Computed values

Within PBEsol with the coupling to phonons, Lu3SeS2 (space group P-3m1) is found to have a Sommerfeld constant γ of 10.68 mJ/(mol K²). Within PBEsol with the coupling to phonons, Ga2Cu2ZrHf (space group P-6m2) is found to have a Sommerfeld constant γ of 4.68 mJ/(mol K²). Within PBEsol with the coupling to phonons, As3Se2 (space group R-3m) is found to have a Sommerfeld constant γ of 8.45 mJ/(mol K²). Zr5N6 (space group C2/m) was studied in PBEsol with the coupling to phonons, where its Sommerfeld constant γ equals 10.61 mJ/(mol K²). InCo3Zr3 (space group Cmcm) was studied in PBEsol with the coupling to phonons, where its Sommerfeld constant γ equals 17.51 mJ/(mol K²). Ti3ON (space group R3c) was studied in PBEsol with the coupling to phonons, where its Sommerfeld constant γ equals 12.67 mJ/(mol K²). Within PBEsol with the coupling to phonons, Y3As2Se (space group Immm) is found to have a Sommerfeld constant γ of 4.39 mJ/(mol K²).